Computed values

Formula	Symmetry	Method	Bulk modulus [GPa]
tetragonal Ni₂SrSi₂N	I4/mmm	r2SCAN	135
HfAu6Zn6	P6/mmm	r2SCAN	119